DFT results

[r²SCAN+rVV10] InAlS2 (space group Cm): enthalpy of formation = -0.99 eV per atom
[PBEsol] Hf3P4 (space group I-43d) (remark: without LO-TO splitting): top zone-centre optical mode = 343 1/cm
[WC] YGaO3 (space group R-3c): enthalpy of formation = -2.75 eV per atom
[SG4] NbMoRuPt (space group Ama2): electronic DOS in a window of about ±0.2 eV centered on the Fermi energy = 0.928 states/eV per atom